DFT results

[HSE06 on r²SCAN+rVV10 geometries] Zn/Sn co-doped rocksalt AlN with 4.17% Zn and 4.17% Sn on the cation sites, relaxed lattice parameters and positions (zero stress), one Al44Zn2Sn2N48 SQS, no configurational averaging (remark: not checked against measurements): highest filled level relative to the wurtzite phase's (aligned at the anions) = 0.62 eV, lowest empty level relative to the wurtzite phase's (aligned at the anions) = 0.95 eV
[r2SCAN] substitutional beryllium on an titanium site in a-TiSi, mean across local environments, one per site (remark: a learned potential made the glass): magnetic moment of Be = 0 μB, distance from Be to its nearest atom = 2.33 Å
[PBE0-D3(BJ)/SMD//B3LYP-D4] aqueous H2O2/F⁻ oxidation of the Ge-Si bond in a Ge(SiH3)3-SiH3 cluster representing SiGe, microsolvated with 3 more H2O, 1 mol/L etchant, pre-formed etchant complex, alternative route, oxidation in several steps (remark: this method missed its lab check; rough, as a constrained structure stands in for a saddle; ωB97M-V's barriers for Ge and SiGe are far above those from measured etch rates): Gibbs energy barrier at 25 °C (largest rise from the reactants or any minimum reached first) = 82.4 kJ/mol
[HSE06 ΔSCF on r²SCAN+rVV10 geometries] hydroxylated monoclinic HfO2(-111), with 2.3 terminal OH and 2.3 bridging OH per nm², Cr atom (bonded to 6 C) of intact adsorbed Cr(CO)6, coverage 0.76 per nm² (remark: not checked against measurements; a bond of the surface opens; less sure for a transition metal in a compound): core-level Cr 2p3/2 binding-energy shift (relative to Cr bonded to 6 C in gaseous Cr(CO)6) = -1.62 eV
[RPBE//rev-vdW-DF2] the reaction SiH3Cl* → SiH3* + Cl* on Si-terminated Mo3Si(110) precovered with 17.0 O per nm², 1.35 nm² cell (remark: the surface itself rearranges; the layer rearranges into a lower form than its reference; it may split as it lands; the layer has a lower arrangement that the search missed; the barrier may be too high, as the path starts above the reactants' lowest state; counts from the reactant's rearranged layer; the top may be too high, as its layer is in a higher form than the reactant's; the search may have missed a lower arrangement of the layer; may include a further rebuilding of the surface; the reactant is unbound in this method, so this means little): activation barrier from the adsorbed reactant = 3.37 eV
[r2SCAN] amorphous multicomponent oxide with In, Ga and Zn cations in a mole ratio of 4:2:3, O atom (bonded to 2 In, 1 Ga and 1 Zn; 3.08 Å from the defect) at an O vacancy (charge 0; the missing O was bonded to 1 In, 1 Ga and 2 Zn; nearest metals Ga at 1.5 Å, Zn at 1.7 Å, Zn at 2.1 Å, In at 2.4 Å and Zn at 3.4 Å) (remark: not checked against measurements; a learned potential made the glass; with the core hole its sign may differ): initial-state O 1s binding-energy shift (relative to its element's mean in the defect-free film) = 0.07 eV, initial-state O 1s binding-energy shift (relative to the same atom without the defect) = -0.13 eV
[DD-PBE0 on HSE06 geometries] 4H-SiC, P–B complex (P(C)–B(C)), 4H polytype, charge +1, spin 1/2, on the quasi-cubic site of C and the quasi-cubic site of C, about C1 symmetry, nucleus: B with 4 Si at 1.93 to 2.01 Å, part of the defect and with the most spin: isotropic ¹¹B hyperfine coupling a = 11.3 MHz, axial ¹¹B hyperfine coupling b (A∥ = a + 2b) = 21.5 MHz, quadrupole coupling eQVzz/h of ¹¹B = 1.89 MHz, net spin on the atom (in its Voronoi cell) = 0.306 electrons
[HSE06 ΔSCF on r²SCAN+rVV10 geometries] bare GaN(10-10), O atom (bonded to C, and to Ga of the surface) of intact adsorbed acetylacetone (enol), coverage 1.01 per nm² (remark: its lab check passed, but had no case like this; at best metastable, as a reacted form is lower): core-level O 1s binding energy (from the vacuum level of the adsorbate-free surface, calibrated to one measured line) = 536.68 eV